crystal  case  theory  O-B-O angle [degrees]
gaseous BCl2(hfac)⁻  doublet, anion of: dichloro(hexafluoroacetylacetonato)borane  ωB97X-D3(BJ)  112